compound & space group & case & functional & remark & surface energy [J/m²] \\
\hline
Hf4ZnAlN2 (11-20) & P-6m2 & 8.0-Å-thick slab & AM05 & doubtful: it includes the strain energy of another functional's geometry & 2.3 \\
AgIn2SbTe2 (010) & Cmc2_1 & 11.8-Å-thick slab & r2SCAN+D4 & doubtful: it includes the strain energy of another functional's geometry & 0.3 \\
MgLaRhSi2 (100) & I-4m2 & 8.2-Å-thick slab & r2SCAN+SOC & doubtful: it includes the strain energy of another functional's geometry & 1.4 \\
Pd2NiAu (110) & P4/mmm & 3.9-Å-thick slab & PBEsol+SOC & doubtful: it includes the strain energy of another functional's geometry & 1.8 \\
TiFeIrGa (110) & F-43m & 4.2-Å-thick slab & vdW-DF2 & doubtful: it includes the strain energy of another functional's geometry & 1.5 \\
TiAlN (100) & I-4m2 & 8.3-Å-thick slab & LDA & doubtful: it includes the strain energy of another functional's geometry & 1.5 \\
MgPt2Al (110) & P4/mmm & 10.2-Å-thick slab & HSE06 & doubtful: it includes the strain energy of another functional's geometry & 1.6 \\
V2Ni13 (010) & P-1 & 11.4-Å-thick slab & HSE06 & doubtful: it includes the strain energy of another functional's geometry & 2.8 \\